We ran DFT (LDA) on the calcium manganese nitride CaMnN$_2$ (P6$_3$/mmc) (ferromagnetic (10$\bar{1}$0) planes stacked antiferromagnetically) (remark: doubtful: it includes the strain energy of another functional's geometry) and found that its E − E$_{FM}$ (FM-initialized reference) is -36.18 meV per Mn atom.
When MnSbO$_3$ (C2/c) (spin-unpolarized) is calculated with DFT (r2SCAN) (remark: doubtful: it includes the strain energy of another functional's geometry), the E − E$_{FM}$ (FM-initialized reference) is 2224 meV per Mn atom.